Computed values

RPBE gives Sb on Si's site near Si on Co's site in CoSi₂ (cobalt disilicide) (space group No. 225) (remark: not checked against measurements; probably only metastable against splitting into two defects) a formation energy relative to the Sb_Co substitution of -0.17 eV.